DFT results

## MnAl in P4/mmm, spins parallel
MS-B86bl results
mean atomic volume: 13.3 Å³ per atom

## Au3AgSn3 in Cm, -0.5% biaxial strain in the (100) plane
TM results
electronic density of states near the Fermi level (within about 0.2 eV): 0.357 states/eV per atom
⟨σ∥⟩ (tension positive): -0.473 GPa